Q: What does r2SCAN give for orthorhombic InB$_{4}$N$_{5}$ in Imm2 (P = 1.5 GPa) (remark: without LO-TO splitting)?
A: The highest phonon wavenumber at q = 0 (without LO–TO splitting) is 1136 cm-1.

Task: estimate the PBEsol result for Cd6ZnS7 in R3m.
Answer: elastic-constant Debye temperature T$_{D}$ 230.3 K

Task: estimate the PBEsol result for monoclinic ordered Ge$_{0.8}$Sn$_{0.2}$ in C2/m.
Answer: electronic DOS in a window of about ±0.2 eV centered on the Fermi energy 0.042 states/eV per atom

Task: estimate the PBEsol result for Heusler MnPd2Ge in Fm-3m.
Answer: mean atomic volume 14.3 Å3/atom

Task: estimate the r2SCAN+D3(BJ) result for HfTiSe2Te2 in Pm (+0.5% biaxial strain in the (100) plane).
Answer: lowest zone-center optical phonon frequency (negative if imaginary) 75.13 cm-1

Task: estimate the PBEsol result for In3B2P4Sb in R3m.
Answer: E$_{form}$ 0.10 eV atom⁻¹

Task: estimate the r2SCAN result for tetragonal TaFePtPd in I-4m2.
Answer: unit cell dimension a 3.856 angstrom, cell parameter along the c axis 7.958 angstrom, theoretical density 15.11 g/cm3, avg. NN distance r$_{NN}$ 2.727 angstrom, minimum first-shell distance around Fe 2.727 angstrom and distance from Fe to its farthest first-shell neighbor 2.770 angstrom

Task: estimate the PBEsol result for orthorhombic Cu$_{2}$MnZrO$_{4}$ in Amm2 (remark: doubtful).
Answer: highest spin moment of any atom 3.907 μ_B

Q: What does r2SCAN+SOC give for monoclinic ordered SrZn$_{0.5}$Cd$_{1.5}$GeSi in C2?
A: The mean atomic volume is 22.3 Å3/atom.

Task: estimate the PBEsol result for monoclinic IrRhPt$_{10}$ in C2/m.
Answer: E$_{form}$ 0.02 eV atom⁻¹

Q: What does r2SCAN0 give for cubic Mg$_{3}$GeO in Pm-3m?
A: The mean atomic volume is 14.5 Å3/atom.

Task: estimate the r2SCAN+rVV10 result for monoclinic ordered GeS$_{0.5}$Te$_{0.5}$Se in Cm.
Answer: mean atomic volume 30.4 Å3/atom

Q: What does r2SCAN give for rhombohedral Na$_{3}$CdF$_{6}$ in R3 (remark: doubtful: the average over energy may be far from the value at the Fermi level itself, and can even change the other way)?
A: The electronic DOS in a window of about ±0.2 eV centered on the Fermi energy is 1.032 states/eV per atom.

Q: What does r2SCAN give for monoclinic Si$_{2}$SeO$_{3}$ in C2?
A: The average distance from O to its 2 nearest neighbors is 1.622 angstrom and the average distance from Se to its 2 nearest neighbors is 2.252 angstrom.

Task: estimate the AM05 result for Ti2MoAl2 in C2/m.
Answer: E$_{form}$ -0.30 eV atom⁻¹

Q: What does v2-sregTM give for tetragonal PbGe$_{3}$ in I-42d?
A: The electronic DOS in a window of about ±0.2 eV centered on the Fermi energy is 0.061 states/eV per atom.

Q: What does PBEsol give for orthorhombic WRh$_{2}$ in Immm?
A: The lowest zone-center optical phonon frequency (negative if imaginary) is 120.0 cm-1.

Q: What does r2SCAN+SOC give for ZnAu2Al in P63/mmc (on the lattice of MgAu2Al)?
A: The electronic DOS in a window of about ±0.2 eV centered on the Fermi energy is 0.192 states/eV per atom.

Task: estimate the PBEsol result for IrPd3Zn4 in P4/mmm.
Answer: electronic DOS in a window of about ±0.2 eV centered on the Fermi energy 0.261 states/eV per atom

Q: What does r2SCAN give for monoclinic Hg$_{2}$WO$_{4}$ in C2/c?
A: The E$_{form}$ is -1.50 eV atom⁻¹.
As measured, Hg2WO4 (phase not stated) has a formation enthalpy of -958 kJ/mol (298 K).

Task: estimate the HSE06 result for tetragonal Ti$_{2}$NiSi in P4/mmm (remark: without LO-TO splitting).
Answer: highest phonon wavenumber at q = 0 (without LO–TO splitting) 378 cm-1

Q: What does PBEsol give for tetragonal RbKS in P4$_{2}$/mmc?
A: The elastic-constant Debye temperature T$_{D}$ is 188.0 K.

Q: What does AM05 give for cubic PtPdAgSb in F-43m?
A: The mean atomic volume is 16.7 Å3/atom.

Q: What does HSE06 give for cubic LiPdP in F-43m (remark: without LO-TO splitting)?
A: The highest phonon wavenumber at q = 0 (without LO–TO splitting) is 424 cm-1.